Task: estimate the MACE-MPA-0 (machine-learned potential) result for a neutral Pd vacancy (site 1 of 3) in Sr2Pd4AuGa3 (P-4m2) (30-atom cell, from the pure elements).
Answer: formation energy E_f 1.30 eV

Q: What does DFT-PBEsol give for K2HfZrO6 (Cm) (remark: doubtful: two programs disagree under PBEsol)?
A: The directional harmonic mean hole mass ⟨1/mh*⟩⁻¹ is 2.879 m0.

Task: estimate the MS0 result for a neutral Pt vacancy (site 3 of 4) in Nb2CrPt9 (P4/mmm) (24-atom cell, from the pure elements) (remark: doubtful: it includes the strain energy of another functional's geometry).
Answer: formation energy E_f 2.34 eV

Q: What does MACE-MPA-0 (machine-learned potential) give for a Co(Fe)⁰ center (14-fold site) in Fe₃Co₄Pt (I4/mmm) (32-atom cell, from the pure elements)?
A: The formation energy E_f is 0.34 eV.

Task: estimate the DFT-PBEsol result for a Cl(Se) center (site 3 of 3) in a sheet of ordered ZrS₀.₅Se₁.₅ (1 in 18).
Answer: calculated widest band gap in the vicinity of the Fermi level 0.436 eV and calculated HOMO-LUMO gap 0.000 eV

Q: What does hybrid DFT (HSE06) give for Ca8Al11NiO26 (P-4)?
A: The lattice parameter a is 8.816 Å and the lattice constant c is 8.806 Å.

Q: What does r2SCAN+rVV10 give for the (110) surface plane of Ti₃FeRh₂ (P4/mmm) (6.2 Å film)?
A: The surface energy γ is 2.53 J/m^2.

Task: estimate the DFT (r2SCAN) result for PdFe₃CuNi₂ (P1).
Answer: atomic volume 12.0 Å^3/atom

Task: estimate the mBEEF result for a Nᵢ⁰ center in Hf₄TiCrC₄ (C2/m) (30-atom cell).
Answer: average DOS within approximately ±0.4 eV of the Fermi level 0.430 states/eV per atom

Q: What does DFT (LDA) give for a nanosheet of InGa₅Te₄S₂ (Cm) (1 layer) (remark: doubtful)?
A: The electron affinity is 4.15 eV.

Task: estimate the PET-OMat-S (machine-learned potential) result for Fe₃Pd₅ (Cmmm).
Answer: shear modulus (VRH average) 94.93 GPa, E_VRH 214.1 GPa, ν_VRH 0.128, speed of sound (longitudinal, polycrystalline) 4.542 km/s, transverse elastic wave velocity in the polycrystal 2.967 km/s and θD^el 406.9 K

Q: What does DFT (r2SCAN) give for a Sn(Bi) center in NaBi₂ (Fd3̄m) (1 in 16) (remark: doubtful)?
A: The average DOS within approximately ±0.4 eV of the Fermi level is 0.258 states/eV per atom.

Q: What does DFT (r2SCAN) give for MgHgSi₂P₄ (I4̄)?
A: The lattice parameter a is 5.674 Å, the lattice constant c is 10.43 Å, the mass density is 4.005 g cm⁻³, the mean nearest-neighbour distance is 2.328 Å and the average distance d_avg from Si to the 4 nearest atoms is 2.255 Å.

Task: estimate the HISS result for the (100) surface plane of CaAu₂Zn₅ (Immm) (9.5 Å film).
Answer: WF 3.79 eV

Task: estimate the hybrid DFT (HSE06) result for the (100) surface of AuSnBi2 (Pmmn) (3.9 Å film) (remark: doubtful: it includes the strain energy of another functional's geometry).
Answer: surface energy γ 0.35 J/m^2

Task: estimate the mBEEF result for TiPd₄ (I4/m).
Answer: average DOS within approximately ±0.2 eV of the Fermi level 0.973 states/eV per atom